Simulation summary

formula & space group & system & theory & remark & result & expt. \\
\hline
Zr$_4$AsTe$_5$ & Cm, monoclinic & - & r²SCAN+rVV10 & - & Wulff-averaged surface energy 0.76 J/m2; fraction of the Wulff shape covered by the predominant {hkl} family 30 %; flatness of the equilibrium crystal shape 1.16; elongation of the Wulff polyhedron 1.11; particle sphericity from the Wulff construction 0.92; energy of formation of a 5 nm nanocrystal -0.918 eV per atom & - \\
AuSbN2 & I-42d & - & HSE06 hybrid DFT & - & calculated energy band gap 0.00 eV & - \\
ZrSiSe & P4/nmm, tetragonal & - & r2SCAN meta-GGA & - & calculated density 5.80 g/cm³; formation energy ΔE$_{cp}$ relative to the most competing phases -87 meV/atom; crystal binding energy relative to isolated atoms 5.50 eV per atom; density of states at the Fermi level 0.08 per eV per atom & density 5.98 g/cm³ (tetragonal, X-ray density) \\
PbSc$_2$Se$_4$ & Pnma, orthorhombic & - & r²SCAN+rVV10 & - & magnetic moment 0.00 μB per atom & - \\
(010) Cu$_2$MgSiTeSe$_3$ surface & Pmn2$_1$, orthorhombic & - & r2SCAN meta-GGA & - & VBM depth below vacuum 4.99 eV & - \\
Sc$_4$C$_3$ & I$\bar{4}$3d, cubic & Co$_\text{i}$ & r2SCAN meta-GGA & - & volume change on inserting one Co atom 20.1 Å3; change in total magnetic moment of the cell on adding one Co atom 1 μB & - \\
BaSr$_2$Y$_2$Cu$_2$PtO$_{10}$ & Cm, monoclinic & - & r²SCAN+rVV10 & - & E$_f$ -2.48 eV per atom & - \\
Ti2SiN & P63/mmc & - & DFT (PBEsol) & - & shear elastic modulus 121 GPa; E 301 GPa & - \\
CsTbCdTe$_3$ & Cmcm, orthorhombic & - & r²SCAN+rVV10 & - & shear elastic modulus 15 GPa; E 36 GPa & - \\
Mg2Cd2Te3Se & C2 & - & the study of doping limits (r²SCAN+rVV10, against HSE06's band edges) & - & depth of the n-type pinning level below the bottom of the conduction band -0.121 eV; p-type Fermi level limit above E$_v$ 0.18 eV & - \\
Fe$_2$Ga$_3$ & P$\bar{3}$m1, trigonal & - & revTPSS & - & calculated energy band gap 0.00 eV & - \\
Ba3Fe2TiO8 & Ama2 & - & r²SCAN+U & - & bulk modulus 109 GPa & - \\
HfGe$_{15}$Te$_8$Se$_8$ & P1, triclinic & - & HSE06 hybrid DFT & - & calculated energy band gap 0.91 eV & - \\
InSnBr$_3$ & R3c, rhombohedral & - & r²SCAN+rVV10 & - & shear elastic modulus 3 GPa; E 9 GPa & - \\
Y3Ni4Ga4 & Immm & - & r2SCAN meta-GGA & - & average volume per atom 17.5 Å3/atom & - \\
(101) KCdCl$_3$ surface & Pnma, orthorhombic & - & r²SCAN+rVV10 & - & surface energy 0.28 J/m2 & - \\
wurtzite InAs & - & H$_\text{i}$ & the study of a defect in DD-RSH-CAM (with r²SCAN+rVV10's lattice and size correction) & - & DD-RSH-CAM formation energy of H_i⁺ at the VBM referenced to H$_2$ gas 1.18 eV & - \\
Zr$_4$RhCd & P4/mmm, tetragonal & - & r2SCAN meta-GGA & - & magnetic moment 0.00 μB per atom & - \\
(100) cubic Laves phase CaPt$_2$ surface & - & - & r2SCAN meta-GGA & - & surface energy 1.38 J/m2 & - \\
Ge2Ta2O7 & Cmc21 & - & HSE06 hybrid DFT & - & average volume per atom 13.3 Å3/atom & - \\
RhIrO4 & Cmmm & - & r2SCAN meta-GGA & - & largest atomic magnetic moment 0.18 μB; net magnetization 0.00 T; spin polarization ratio at the Fermi energy (absolute value) 0.00 %; FM stabilisation energy against the most favourable competing order -6 meV per magnetic atom & - \\
zircon ScVO$_4$ & - & - & HSE06 with spin-orbit coupling where it matters, at 300 K & - & electron density-of-states effective mass (HSE06) 1.07 m_0 & - \\
(100) Pb$_7$In$_{16}$TiO$_{40}$ surface & Fmm2, orthorhombic & - & r2SCAN meta-GGA & - & surface energy 0.83 J/m2 & - \\
TbPd5Al2 & I4/mmm, No. 139 & - & r2SCAN meta-GGA & - & calculated density 9.85 g/cm³; formation energy ΔE$_{cp}$ relative to the most competing phases -47 meV/atom; density of states at the Fermi level 0.23 per eV per atom & - \\
(10$\bar{1}$1) SrBi$_2$O$_6$ surface & P$\bar{3}$1m, trigonal & - & r²SCAN+rVV10 & - & surface energy 0.92 J/m2 & - \\
AgHg$_2$InSe$_4$ & I$\bar{4}$2m, tetragonal & - & r2SCAN meta-GGA & - & average volume per atom 28.8 Å3/atom & - \\
Cu$_2$Pd$_3$Se$_4$ & P2$_1$/c, monoclinic & - & r²SCAN+rVV10 & - & E$_f$ -0.29 eV per atom & - \\
HoSbTe$_3$ & R$\bar{3}$m, rhombohedral & - & HSE06 hybrid DFT & 4f levels left out & calculated energy band gap 1.08 eV & - \\
In$_2$Ga$_4$O$_9$ & C2/m, monoclinic & - & r2SCAN meta-GGA & - & average volume per atom 11.7 Å3/atom & - \\
Bi15GaV16O64 & I-4m2 & - & r2SCAN meta-GGA & - & E$_f$ -2.11 eV per atom & - \\
BaMg$_9$Ag$_2$ & I4$_1$/amd, tetragonal & - & r2SCAN meta-GGA & - & bulk modulus 39 GPa & - \\
(20$\bar{1}$) ScTeSe$_4$ surface & C2/m, monoclinic & - & r²SCAN+rVV10 & - & surface energy 0.21 J/m2 & - \\